Gd3Os2O10 [P-1], 189Os Mössbauer spectrum by r2SCAN → Os IS (vs. 189Ir source) -0.86 mm/s
TlOsF6 [R-3m], 189Os Mössbauer spectrum by r2SCAN → Os IS (vs. 189Ir source) 0.16 mm/s
NaTlOsF6 [P312], 189Os Mössbauer spectrum by r2SCAN → Os IS (vs. 189Ir source) 1.54 mm/s
UNpNiOs [F-43m], 189Os Mössbauer spectrum by r2SCAN → Os IS (vs. 189Ir source) -1.02 mm/s